When the Ni-Ag-In compound Ni3AgIn2 [P-6m2, #187] is calculated with OFR2, the electronic DOS in a window of about ±0.4 eV centered on the Fermi energy is 0.751 states/eV per atom.

We ran DFT-HSE06 on the (1 1 1) surface of W-Ir compound WIr3 [Pm-3m, #221] (thickness t = 6.7 Å) and found that its calculated band gap Eg is 0.00 eV.

When Be6Hg2MgZn3Te12 [Cm, #8] is calculated with DFT-HSE06, the E_f is -0.46 eV atom⁻¹.

When Pd2Ni2GeSi [P4mm, #99] is calculated with optB86b-vdW, the electronic DOS in a window of about ±0.4 eV centered on the Fermi energy is 0.208 states/eV per atom.